Computed values

PET-OMAD-S (machine-learned potential) gives CaF2 (space group Fm-3m) a bulk modulus of 83 GPa. Experiment gives it a bulk modulus of 86 GPa (from single-crystal elastic constants).
r²SCAN+D3(BJ) predicts that zincblende SnGe (-1.6% (001) biaxial strain) has a density of states within about 0.2 eV of the Fermi level of 0.009 states/eV per atom, an energy relative to the unstrained cell of 4.686 meV/atom and a mean in-plane stress, positive in tension of -1.663 GPa.
DFT-r2SCAN predicts that Nb2W2C3 (space group No. 139) has a density of states within about 0.2 eV of the Fermi level of 0.479 states/eV per atom, a shear modulus (Hill average) of 167.3 GPa, a Young's modulus (Hill average) of 422.3 GPa, an elastic constant C11 of 651.6 GPa, an elastic constant C12 of 140.9 GPa and an elastic constant C13 of 133.2 GPa.
PET-OMat-S (machine-learned potential) predicts that BeCuS2 (space group No. 115) has a formation energy of -0.58 eV/atom.
PBE+D3(BJ) predicts that B2AsSb (space group No. 115) has a volume of 15.7 Å³/atom.
PET-OMAD-S (machine-learned potential) gives Rh3Ni (space group No. 187) a bulk modulus of 273 GPa.
PET-OMat-S (machine-learned potential) predicts that TiNbC2 (space group No. 166) has a volume of 10.8 Å³/atom.
rev-vdW-DF2 gives carbon (C) (space group No. 166) (-2% (0001) biaxial strain) a computed band gap of 0.00 eV. Experimentally, unstrained C (diamond, Fd-3m) has a band gap of 5.3 eV (300 K).
DFT (LDA) predicts that half-Heusler TiPtGe (space group F-43m) has a computed band gap of 0.88 eV.
DFT-PBEsol gives pyrite-type platinum diphosphide a density of 9.247 g/cm³, a mean distance to the nearest neighbour of 2.254 Å, a lattice constant a of 5.694 Å and a mean distance from the Pt site to its 6 nearest neighbours of 2.389 Å. Experimentally, it has a density of 9.238 g/cm³ (300 K) and a = 5.68 Å (C2 (pyrite type)).
DFT (LDA) predicts that InAl3P4 (space group No. 115) has a hole mass (harmonic mean over directions) of 0.302 m_e.
DFT-PBE gives MgCdTe2 (space group No. 115) a volume of 35.2 Å³/atom.